First-principles data

[r²SCAN+rVV10] tetragonal ZnLi2Se2 (P-4m2, tetragonal): calculated smallest direct band-gap energy E_g,dir = 2.45 eV
[HSE06] tetragonal AlInTe2 (I4/mcm, tetragonal): calculated smallest direct band-gap energy E_g,dir = 0.38 eV, calculated E_g^SOC = 0.27 eV
[HSE06+D3] Cs10As2S3 (P4/mmm): calculated smallest direct band-gap energy E_g,dir = 0.96 eV, calculated E_g^SOC = 0.64 eV, calculated density = 4.34 g/cm^3, energy relative to competing phases = 133 meV atom⁻¹
[PBE0] rhombohedral Ga3ScO6 (R3, rhombohedral): calculated smallest direct band-gap energy E_g,dir = 6.06 eV, calculated E_g^SOC = 5.91 eV, calculated density = 5.75 g/cm^3